First-principles data

amorphous Al50Si42La8 oxide by HSE (remark: a learned potential made the glass) => calculated Eg (with band tails) 5.55 eV
glassy YTaTiHfOx (Y:Ta:Ti:Hf = 30:26:26:18) by r²SCAN (remark: a learned potential made the glass) => static relative permittivity εr 21.9
glassy BiPbOx (Bi:Pb = 65:35) by r²SCAN (remark: a learned potential made the glass) => static relative permittivity εr 25.8
melt-quenched amorphous Ti–Zr–Al (56 at.% Ti, 32 at.% Zr and 12 at.% Al) by r²SCAN (remark: a learned potential made the glass) => density 5.164 g/cc, mean coordination number ⟨r⟩ 12.2, bond length (mean) 2.991 angstrom, formation energy per atom (E_form) 0.00714 eV per atom
amorphous Ga36Zn25Sn21In18 oxide by r2SCAN with HSE06's shift (remark: a learned potential made the glass) => real part of the refractive index at 633 nm 2.020
glassy Hf-Si-O-N (cation ratio Hf:Si = 75:25, N/(N+O) = 0.16) by r2SCAN with HSE06's shift (remark: a learned potential made the glass) => calculated optical band gap (Tauc) 4.28 eV, real part of the refractive index at 633 nm 2.051
amorphous Si28La27Al23B22 oxide by r2SCAN+rVV10 (remark: a learned potential made the glass) => density 3.798 g/cc, Young's modulus 74.3 GPa, mean cationic coordination number ⟨CN⟩ 4.87, bond length (mean) 2.021 angstrom, formation energy per atom (E_form) -3.19 eV per atom
amorphous As22Ge15Se39Te24 by r2SCAN+rVV10 (remark: a learned potential made the glass) => density 4.756 g/cc, Young's modulus 17.7 GPa, mean coordination number ⟨r⟩ 2.53, bond length (mean) 2.492 angstrom, formation energy per atom (E_form) -0.0427 eV per atom
glassy As–Sb–Te–Se (43 at.% As, 10 at.% Sb, 30 at.% Te and 17 at.% Se) by r2SCAN with HSE06's shift (remark: a learned potential made the glass) => real part of the refractive index at 1550 nm 4.332
melt-quenched amorphous Zr–Zn (67 at.% Zr and 33 at.% Zn) by r²SCAN (remark: a learned potential made the glass) => density 6.799 g/cc, mean coordination number ⟨r⟩ 12.2, bond length (mean) 3.058 angstrom, formation energy per atom (E_form) -0.0856 eV per atom
amorphous Al50Si38La12 oxide by r²SCAN (remark: a learned potential made the glass) => formation energy per atom (ΔEf) -3.115 eV per atom
amorphous Si47N26C16B11 at 2.835 g/cm³ by r2SCAN+rVV10 (remark: a learned potential made the glass) => Young's modulus 248 GPa, bond length (mean) 1.878 angstrom, formation energy per atom (E_form) -0.330 eV per atom, pressure (p) -0.98 GPa